TeAsI [P3m1]; rev-vdW-DF2 (remark: without LO-TO splitting); top zone-centre optical mode 208 cm-1